Computed values

tetragonal Pd4 Rh1 Zn5 in P4/mmm, #123, +3% uniaxial strain parallel to [001]
functional: HSE06
density of states within about 0.2 eV of the Fermi level: 0.216 states/eV per atom